First-principles data

DD-PBE0 gives oxygen vacancy in amorphous mixed Sn–Zn oxide, metal ratio Sn:Zn = 1:1 (Fermi level at the conduction band edge, relative to ½O2) (remark: a learned potential made the glass; not checked against measurements; some of its traps are shallow in r2SCAN, and may ionise in a larger cell) a standard deviation of the site-dependent formation energy for the charge state q = 0 of 0.51 eV.
DD-PBE0 predicts that chlorine interstitial defect in amorphous In-Ga-Zn oxide of metal composition In:Ga:Zn = 2:3:1 (Fermi level at the conduction band edge, relative to ½Cl2) (remark: a learned potential made the glass; not checked against measurements) has a standard deviation of the site-dependent formation energy for the charge state q = -1 of 0.66 eV.
HSE06 (relaxed in HSE06) gives Cl on O's site in amorphous In-Ga oxide (In:Ga = 1:1) (Fermi level at the conduction band minimum, against ½Cl2 and ½O2) (remark: a learned potential made the glass; not checked against measurements) a standard deviation of the site-dependent formation energy for the charge state q = +1 of 0.35 eV.